Ga1 H1 Sn1 Sr1 (P3m1); PW91; direction-averaged hole mass m$_{h}$ (harmonic mean): 0.046 m₀
ordered Mg$_{0.5}$Zn$_{0.5}$S$_{0.5}$Se$_{0.5}$ (Pmm2), (010) biaxial strain, ε$_{∥}$ = +2.4%, ε$_{⊥}$ = 0; GGA-PBEsol; direction-averaged hole mass m$_{h}$ (harmonic mean): 0.400 m₀; strain energy per atom: 9.247 meV per atom; mean biaxial stress (tension positive): 3.026 GPa
B1 P1 Se4 (I$\bar{4}$); r²SCAN; direction-averaged hole mass m$_{h}$ (harmonic mean): 0.406 m₀
ZnTe (F-43m), -1.2% biaxial strain in the (001) plane; LDA; direction-averaged hole mass m$_{h}$ (harmonic mean): 0.170 m₀ [expt.: unstrained ZnTe (F-43m): hole mass 0.6 m_e (300 K)]